DFT results

DFT (PBEsol) predicts that IrNiSi₄ in R3̄m has an electronic DOS in a window of about ±0.2 eV centered on the Fermi energy of 0.222 states/eV per atom, a Hill shear modulus of 45.35 GPa, a Young's modulus (Voigt–Reuss–Hill average) of 125.3 GPa, a C11 of 237.1 GPa, a C12 of 145.2 GPa and a C13 of 138.6 GPa.
DFT (PBEsol) gives TaWMo2N4 in Amm2 an electronic DOS in a window of about ±0.2 eV centered on the Fermi energy of 0.433 states/eV per atom, a Hill shear modulus of 191.1 GPa, a Young's modulus (Voigt–Reuss–Hill average) of 490.4 GPa, a ν_H of 0.283, a longitudinal wave speed c_L in a polycrystal of 7.090 km s⁻¹ and a polycrystalline transverse sound velocity of 3.901 km s⁻¹.
SOGGA gives HgPb₂ZnTe₄ in C2/m an electronic DOS in a window of about ±0.2 eV centered on the Fermi energy of 0.318 states/eV per atom.
r2SCAN meta-GGA gives La2Pt2SbP in P3m1 an electronic DOS in a window of about ±0.2 eV centered on the Fermi energy of 0.363 states/eV per atom, a direction-averaged Drude plasma frequency of 2.436 eV, a ħω_p,ab of 2.858 eV, a Drude plasma frequency for light polarized along c of 1.209 eV, a ρ × λ (directional average) of 34.76 10⁻¹⁶ Ω m² and a bulk resistivity × MFP, basal plane of 26.43 10⁻¹⁶ Ω m².
r2SCAN meta-GGA gives YOs₂P₂ in I4/mmm an electronic DOS in a window of about ±0.2 eV centered on the Fermi energy of 0.288 states/eV per atom.
optB88-vdW gives Li3Zn in P-6m2 an electronic DOS in a window of about ±0.2 eV centered on the Fermi energy of 0.374 states/eV per atom and an average v_F of 8.140 10⁵ m/s.
DFT (PBEsol) gives Nb4InC2P in P-6m2 (remark: doubtful: the average over energy may be far from the value at the Fermi level itself, and can even change the other way) an electronic DOS in a window of about ±0.2 eV centered on the Fermi energy of 0.422 states/eV per atom.
OFR2 predicts that La₂Pd₂PBiO₂ in P4mm (at p = 2.5 GPa) has an electronic DOS in a window of about ±0.2 eV centered on the Fermi energy of 0.476 states/eV per atom.
SCAN predicts that Cd₂SnPbGe₂P₂As₂ in P1 has an electronic DOS in a window of about ±0.2 eV centered on the Fermi energy of 0.080 states/eV per atom.
HSE12s+SOC predicts that orthorhombic cupric telluride (remark: doubtful) has an electronic DOS in a window of about ±0.2 eV centered on the Fermi energy of 0.271 states/eV per atom.
r²SCAN+SOC gives NbZr₂C in Cmcm an electronic DOS in a window of about ±0.2 eV centered on the Fermi energy of 0.807 states/eV per atom.
DFT (PBEsol) predicts that TiNiP in P6̄m2 has an electronic DOS in a window of about ±0.2 eV centered on the Fermi energy of 0.723 states/eV per atom, an average v_F of 3.124 10⁵ m/s, a Hill shear modulus of 89.69 GPa, a Young's modulus (Voigt–Reuss–Hill average) of 231.6 GPa, a C11 of 367.4 GPa and a C12 of 194.9 GPa.
HSEsol predicts that NbIr₂ in I4/mmm has an electronic DOS in a window of about ±0.2 eV centered on the Fermi energy of 1.100 states/eV per atom and an average v_F of 3.679 10⁵ m/s.
BLYP predicts that TiNbTaN₃ in Cm has an electronic DOS in a window of about ±0.2 eV centered on the Fermi energy of 0.527 states/eV per atom.
HSE06 hybrid DFT gives TiAg₂Sb in P4/mmm (at the lattice parameters of TiCu₂Sb) an electronic DOS in a window of about ±0.2 eV centered on the Fermi energy of 0.341 states/eV per atom and an average v_F of 5.846 10⁵ m/s.
optB88-vdW gives SiW in P4/nmm an electronic DOS in a window of about ±0.2 eV centered on the Fermi energy of 0.246 states/eV per atom and an average v_F of 4.641 10⁵ m/s.
revTPSS predicts that TiSnTaSe₆ in P3m1 has an electronic DOS in a window of about ±0.2 eV centered on the Fermi energy of 0.344 states/eV per atom.
BEEF-vdW predicts that Cd₃Pd in I4/mmm has an electronic DOS in a window of about ±0.2 eV centered on the Fermi energy of 0.310 states/eV per atom, an average v_F of 10.35 10⁵ m/s, a direction-averaged Drude plasma frequency of 7.231 eV, a ħω_p,ab of 7.741 eV, a Drude plasma frequency for light polarized along c of 6.086 eV and a ρ × λ (directional average) of 11.01 10⁻¹⁶ Ω m².
LAK predicts that BaPtAu₄ in Cmmm has an electronic DOS in a window of about ±0.2 eV centered on the Fermi energy of 0.274 states/eV per atom.
r²SCAN-L predicts that Cu₂Si in Fm3̄m has an electronic DOS in a window of about ±0.2 eV centered on the Fermi energy of 0.380 states/eV per atom and an average v_F of 10.35 10⁵ m/s.
revTPSS gives hexagonal dinickel phosphide an electronic DOS in a window of about ±0.2 eV centered on the Fermi energy of 0.580 states/eV per atom.
AM05 predicts that TiNiSi in P6₃mc has an electronic DOS in a window of about ±0.2 eV centered on the Fermi energy of 0.316 states/eV per atom.
HSE06 hybrid DFT gives AlNi₂Cu₃ in P6/mmm (remark: doubtful: the k-mesh, or the interpolation on it, may be too coarse) an electronic DOS in a window of about ±0.2 eV centered on the Fermi energy of 0.338 states/eV per atom.
r²SCAN+SOC predicts that TiNbGaAl in Pmmm has an electronic DOS in a window of about ±0.2 eV centered on the Fermi energy of 0.520 states/eV per atom and an average v_F of 5.097 10⁵ m/s.
HSE06 hybrid DFT gives Cu₃Te in Pm3̄m an electronic DOS in a window of about ±0.2 eV centered on the Fermi energy of 0.125 states/eV per atom.
r2SCAN meta-GGA predicts that ZrIrNiSi₂ in I4̄m2 (at the lattice parameters of ZrCoNiSi₂) has an electronic DOS in a window of about ±0.2 eV centered on the Fermi energy of 0.514 states/eV per atom.
r²SCAN+SOC predicts that MgAuZn₂Se₄ in I4̄2m (ε_biax = +2.4% in the (001) plane, all other strains zero) has an electronic DOS in a window of about ±0.2 eV centered on the Fermi energy of 0.677 states/eV per atom, a strain-induced change in total energy of 9.846 meV/atom and an avg. in-plane stress (+ = tension) of 2.573 GPa.
AM05 predicts that CaTaN2 in R-3m has an electronic DOS in a window of about ±0.2 eV centered on the Fermi energy of 0.318 states/eV per atom and an average v_F of 6.013 10⁵ m/s.
r2SCAN meta-GGA predicts that NbPd₂ in Immm (at p = 4 GPa) has an electronic DOS in a window of about ±0.2 eV centered on the Fermi energy of 0.575 states/eV per atom and an average v_F of 5.861 10⁵ m/s.
DFT-LDA predicts that NbCdBr₄ in C2/m has an electronic DOS in a window of about ±0.2 eV centered on the Fermi energy of 0.515 states/eV per atom.
MS-PBEl gives PtNiSi in F4̄3m (at the lattice parameters of PtPdSi) (remark: doubtful) an electronic DOS in a window of about ±0.2 eV centered on the Fermi energy of 0.449 states/eV per atom, an average v_F of 6.047 10⁵ m/s and a largest atomic spin magnetic moment of 0.275 Bohr magnetons.
HISS predicts that W₇Ir in C2/m has an electronic DOS in a window of about ±0.2 eV centered on the Fermi energy of 0.512 states/eV per atom.